## tetragonal AgAlGeO4 (space group I-4), (112) surface plane, terminated by a half layer of O over AgAlGe, from the bulk band edges
r2SCAN meta-GGA results
electron affinity (EA): 4.2 eV

## zincblende BN (space group F-43m), zirconium diffusing interstitially, q=+2
HSE06 hybrid DFT results
energy barrier for three-dimensional migration: 3.70 eV

## NiW0.75Mo0.25O4 (space group P2/c), random alloy
r²SCAN+U results
site-averaged size of the atomic-sphere spin moment on nickel: 1.70 μ_B

## γ-TiAl (space group P4/mmm), (001) surface plane, terminated by Ti over Al
r2SCAN meta-GGA results
electron work function: 4.4 eV